First-principles data

* c-boron monophosphide: DFT (PBEsol) average κL at room temperature 506.5 W/m·K, average lattice thermal conductivity of the isotopically pure crystal at room temperature 567.3 W/m·K; vs experiment: thermal conductivity = 540 W/(m K)
* AlB2-type ZrB2 [P6/mmm], -1.6% biaxial strain in the (11-20) plane: DFT (r2SCAN) minimum optical phonon frequency ω_min at the Γ point (imaginary modes negative) 464.8 cm-1, total EPC strength λ 0.123, electron mean free path at room temperature 51.64 nm
* lutecium (Lu) [P63/mmc]: DFT (r2SCAN) out-of-plane (c-axis) ρλ product 6.006 10⁻¹⁶ Ω m²
* AlB2N2P [I-4m2], -1.2% uniaxial strain along [100]: DFT (r2SCAN) hole conductivity effective mass (directional harmonic mean) 0.366 m_e